When Ni₂O₁₄P₄Si in C2/c (temp. 600 K) is calculated with r²SCAN+U, the κ_lat is 1.9 W/(m·K), the isotopically pure κph is 1.9 W/(m·K), the lattice thermal conductivity at a grain size of 100 nm is 1.8 W/(m·K), the thermal diffusivity α (lattice only) is 0.66 mm²/s, the constant-volume heat capacity is 2.97 MJ/(m³ K) and the heat-capacity-weighted anharmonic linewidth-to-frequency ratio in percent is 4.3. We ran r2SCAN meta-GGA on GdRe₄Si₂ in Pnnm and found that its 1D u_rms(Gd) at 0 K is 0.031 Å, its 1D u_rms(Re) at 0 K is 0.026 Å and its 1D u_rms(Si) at 0 K is 0.043 Å. When Li₂Si₂O₅ (lithium disilicate) in Ccc2 (temp. 300 K) is calculated with r2SCAN meta-GGA, the a-axis lattice thermal conductivity of a single 100 nm grain is 5.3 W/(m·K), the κL along b in a single 100 nm grain is 3.9 W/(m·K) and the c-axis κph within one 100 nm crystallite is 6.5 W/(m·K). We ran HSE06 hybrid DFT on the Te 3d5/2 core level of PtTe₂ (platinum ditelluride) in P3̄m1 and found that its electron binding energy with the Fermi level taken as zero is 570.16 eV. When AsRuSb in Pmn2₁ (temp. 300 K) is calculated with r2SCAN meta-GGA, the a-axis phonon thermal conductivity κph is 27 W/(m·K), the phonon thermal conductivity along b is 22 W/(m·K) and the lattice thermal conductivity along [001] is 24 W/(m·K). When V(PO4)F in C2/c (at 300 K) is calculated with r²SCAN+U, the phonon frequency at which cumulative κ_lat reaches 50% of the total is 84 cm-1 and the phonon frequency at which cumulative κ_lat reaches 90% of the total is 289 cm-1. When Co₂MnS₄ in Fd3̄m is calculated with r2SCAN meta-GGA, the average phonon frequency of the Co atoms is 252 cm-1, the average phonon frequency of the Mn atoms is 187 cm-1 and the average phonon frequency of the S atoms is 294 cm-1. We ran r2SCAN meta-GGA on BaMg3(CO3)4 in R32 and found that its powder d_eff is 1.00 pm/V, its d_max for E(2ω) ∥ E(ω) is 1.45 pm/V and its Miller δ is 0.209 pm/V. When MoSeS (molybdenum sulfide selenide) in P6̄m2 is calculated with r²SCAN + SOC (remark: The undoped crystal's own electrons and holes change the coefficient by 10 μV/K or more up to 10¹⁸ per cm³ at 600 K and up to 10¹⁹ at 900 K, and the second set's often at heavier doping and lower temperature too. Those values hang on the gap, and on giving electrons and holes the same relaxation time. r2SCAN usually makes a gap too narrow. HSE06 gives these bands a gap of 0.97 eV), the 600 K thermoelectric power (TEP) without doping is -99 μV K⁻¹ and the 900 K thermoelectric power (TEP) without doping is -67 μV K⁻¹. We ran r2SCAN meta-GGA on OS₄Sr₅ in I4 and found that its powder d_eff is 0.71 pm/V, its d_max for E(2ω) ∥ E(ω) is 1.73 pm/V and its Miller δ is 0.022 pm/V. We ran r2SCAN meta-GGA on CsUO3Cl in P21/m (remark: without LO-TO splitting) and found that its highest Γ-point phonon frequency is 837 cm-1. When Nd(OH)2Cl in P21/m is calculated with r2SCAN meta-GGA, the specific heat cv at 298 K is 0.481 J/(g K).